Simulation summary

r2SCAN+rVV10 gives an unsupported 6-cation-layer (001) slab cleaved from ferroelectric o-ZrO₂ (Pca21) (c as the polar axis, each termination takes up 1 NH₃ per cell of area 27 Å², terminations named for their as-cleaved polarity) (remark: not checked against measurements; the film left that phase as it relaxed, and what it became depends on the search; rough, as the bare film leaves this phase) a ΔE_ads per NH₃ vs. the bare slab (exothermic if negative) of -1.397 eV.

PBEsol on r2SCAN+rVV10 geometries gives an isolated slab with 8 metal-atom layers built from bulk P42/nmc HfO₂ in the (100) orientation (H₂O adsorbed on both surfaces at 1 per 37 Å² each, indexed to lattice parameters 3.6, 3.6 and 5.2 Å) (remark: the same calculation in r2SCAN+rVV10 missed its lab check; it may have no barrier to the lower form; rough, as the bare film leaves this phase; only metastable) a ΔE_ads per H₂O vs. the bare slab (exothermic if negative) of -1.303 eV.

HSE06 on r2SCAN+rVV10 geometries gives an unsupported 8-cation-layer (011) slab cleaved from ferroelectric o-Hf₀.₅Zr₀.₅O₂ (Pca21) (polar axis c, Hf and Zr in alternate planes, in-plane lattice relaxed, with areas as cut, with 1 × (OH⁻ added on the positive face and H⁺ added on the negative face) per 37 Å² cell) (remark: not checked against measurements; rough, as the bare film leaves this phase) an energy of reaction of the pristine film with H₂O, per charge pair formed on its faces (negative if exothermic) of 0.649 eV.